DFT results

* tetragonal Pt9ZnSn2 (space group P4/mmm), Bi_Sn, 1/8 substitution: OFR2 (remark: doubtful: it includes the strain energy of another functional's geometry) energy of substitution 1.27 eV
* Nb3Te (space group Pm-3n), Ga substituting for Nb, 1 in 24: PET-MAD-S 1.6 (machine-learned potential) energy of substitution 1.04 eV
* orthorhombic Ga4NPAs2 (space group Pmm2), S_P, 1/4 substitution: r²SCAN energy of substitution -0.18 eV
* karrooite (MgTi2O5), C_O (next to 2 Mg and 2 Ti), 1/30 substitution: SevenNet-l3i5 (machine-learned potential) energy of substitution 7.58 eV
* C15 NbCr2 (space group Fd-3m), Sb_Cr, 1/16 substitution: r²SCAN energy of substitution -0.32 eV
* tetragonal ScPd4As2 (space group P42/mnm), Pb_As, 1/8 substitution: r2SCAN-L (remark: doubtful: it includes the strain energy of another functional's geometry) energy of substitution 0.98 eV
* orthorhombic Ba2Nb2O7 (space group Cmc21), Sn_Nb (6-fold site), 1/8 substitution: GGA-PBEsol (remark: doubtful: it relaxed to a cell whose proportions differ from the given one's by over 8%) energy of substitution 6.33 eV
* tetragonal MgRh4Zn2In (space group P4/mmm), Cd_Mg, 1/4 substitution: SevenNet-0 (machine-learned potential) energy of substitution 1.11 eV
* Ca3Ir2Si4 (space group C2/m), Sr substituting for Ca (8-fold site), 1 in 9: SG4 (remark: doubtful: it includes the strain energy of another functional's geometry) energy of substitution 0.06 eV
* Ba2Zn2Al (space group C2/m), Mg substituting for Zn (9-fold site), 1 in 12: HSE (remark: doubtful: it relaxed to a cell whose proportions differ from the given one's by over 8%) energy of substitution 0.33 eV
* Be2Si2P3As (space group C2), Ge substituting for Si, 1 in 16: HSE energy of substitution 0.39 eV
* orthorhombic TaW3Mo4 (space group Pmmm), Re_W (site 2 of 2), 1/12 substitution: rev-vdW-DF2 (remark: doubtful: it includes the strain energy of another functional's geometry) energy of substitution 0.12 eV
* tetragonal PtS (space group P42/m), Sb_Pt (site 2 of 3), 1/16 substitution: r2SCAN+rVV10 energy of substitution 1.45 eV
* monoclinic Ga5Al3As7Sb (space group Pm), In_Al (site 1 of 3), 1/6 substitution: HSE energy of substitution 0.63 eV
* triclinic Mg2In4Ga (space group P1), Zn_In (site 8 of 8), 1/16 substitution: HSE energy of substitution 0.23 eV
* cubic Nb3Cr3C (space group Fd-3m), W_Nb, 1/12 substitution: GGA-PBEsol energy of substitution 0.38 eV
* 2H-NbS2 (space group P63/mmc), Sb substituting for Nb, 1 in 8: GGA-PBEsol (remark: doubtful: it includes the strain energy of another functional's geometry) energy of substitution 4.61 eV
* monoclinic InGa4Al3N8 (space group Pm), C_N (site 3 of 8), 1/16 substitution: r2SCAN+D3(BJ) energy of substitution 4.08 eV
* tetragonal CoAgAl2 (space group I-4m2), Mn_Co, 1/9 substitution: SOGGA (remark: doubtful: it includes the strain energy of another functional's geometry) energy of substitution 0.54 eV
* 4H(a)-TaSe2, Sn_Se (site 1 of 4), 1/32 substitution: rev-vdW-DF2 (remark: doubtful: it includes the strain energy of another functional's geometry) energy of substitution 2.22 eV
* CdSiP2 (space group I-42d), Te substituting for Si, 1 in 10: BLYP (remark: doubtful: it includes the strain energy of another functional's geometry) energy of substitution 2.79 eV
* D03 Fe3Ge, Mn_Ge, 1/8 substitution: GGA-PBEsol energy of substitution 0.93 eV
* trigonal TaW2MoP4 (space group P3m1), S_P (next to 3 Mo and 3 W), 1/16 substitution: HSE energy of substitution 0.98 eV
* pyrochlore-type In2Si2O7, Sb_Si, 1/8 substitution: rev-vdW-DF2 (remark: doubtful: it includes the strain energy of another functional's geometry) energy of substitution 5.37 eV